DFT results

bare Mo(110), surface Mo atom (bonded to 10 Mo, and to O and S of the adsorbate; 0.2 Å above the adsorbate-free surface's top heavy atom) beside reacted SOCl2 (split into S (on Mo), O (on Mo) and 2 × Cl (on Mo)), coverage 0.89 per nm² by PBEsol ΔSCF on r²SCAN+rVV10 geometries (remark: other products may be lower) => core-level Mo 3d5/2 binding energy (from the Fermi level, calibrated to one measured line) 228.07 eV, core-level Mo 3d5/2 binding-energy shift (relative to the substrate's own line) 0.18 eV